Calculated properties

the reaction Rh(acac)3(g) + 69/2 O3(g) → Rh(s) + 15 CO2(g) + 69/2 O2(g) + 21/2 H2O(g) (acac: acetylacetonate) was studied in rev-vdW-DF2 (remark: this method missed its lab check, putting depositions too far uphill), where its electronic reaction energy equals -115.92 eV, its reaction free energy with each gas at 1 bar (200 °C) equals -132.51 eV, its reaction free energy with each gas at 1 bar (300 °C) equals -136.05 eV and its reaction free energy with each gas at 1 bar (400 °C) equals -139.50 eV.
Within rev-vdW-DF2, the reaction WCl6(g) + 3 chd(g) → W(s) + 3 C6H6(g) + 6 HCl(g) (chd: 1,3-cyclohexadiene) (remark: this method missed its lab check, putting depositions too far uphill) is found to have an electronic reaction energy of 0.71 eV, a reaction free energy with each gas at 1 bar (200 °C) of -3.07 eV, a reaction free energy with each gas at 1 bar (300 °C) of -3.74 eV and a reaction free energy with each gas at 1 bar (400 °C) of -4.41 eV.